DFT results

formula	system	functional	remark	result
elementary step Ru(hfac)* + H* → Ru* + Hhfac* on the Ru(0001) surface	Hhfac: hexafluoroacetylacetone (enol), hfac: hexafluoroacetylacetonate	harmonic transition-state theory on r2SCAN+rVV10//rev-vdW-DF2	the same calculation in rev-vdW-DF2 missed its lab check on barriers; the barrier may be far too high, as the path may not begin at the reactant's lowest pose; an earlier saddle may be higher	log10 of the forward rate constant in s⁻¹ at 200 °C, per site at unit coverages -3.3; log10 of the forward rate constant in s⁻¹ at 300 °C, per site at unit coverages -0.3; log10 of the forward rate constant in s⁻¹ at 400 °C, per site at unit coverages 1.8; log10 of the reverse reaction rate per site in s⁻¹ at unit coverages and 300 °C 4.7
reaction MoO2(acac)2* → MoO2(acac)* + acac* on Mo(321) precovered with 1.2 acac per nm²	1.67 nm² cell, acac: acetylacetonate	harmonic transition-state theory on RPBE//rev-vdW-DF2	the barrier may be far too high, as the path may not begin at the reactant's lowest pose; DFT didn't follow the whole path; may be too fast, as any rise to the separated fragments isn't counted	log10(kf/s⁻¹) at 200 °C 13.0; log10(kf/s⁻¹) at 300 °C 13.1; log10(kf/s⁻¹) at 400 °C 13.1; log10 of the reactive sticking probability at 300 °C, assuming no blocking by the layer 0.0
O2* → 2 O* on O-precovered Ir(211) (9.1 O/nm²)	1.09 nm² of surface per periodic cell	harmonic transition-state theory on r2SCAN+rVV10//rev-vdW-DF2	the same calculation in rev-vdW-DF2 missed its lab check on clean surfaces' barriers; the layer rearranges into a higher form than its reference, and a lower one may exist; the layer has a lower arrangement that the search missed; the search may have missed a lower arrangement of the layer	log10(kf/s⁻¹) at 200 °C 9.6; log10(kf/s⁻¹) at 300 °C 10.2; log10(kf/s⁻¹) at 400 °C 10.7; log10 of the reverse reaction rate per site in s⁻¹ at unit coverages and 300 °C -1.6